tetragonal GeLi2MnSe4 [#121], spins parallel
functional: PBEsol
length of lattice vector a: 5.629 Å
lattice constant c: 11.66 Å
crystallographic density D_x: 4.112 g/cm³
mean NN distance: 2.423 Å

monoclinic MoPtS4 [#12]
functional: r²SCAN
remark: doubtful: it includes the strain energy of another functional's geometry
enthalpy of formation: -0.42 eV/atom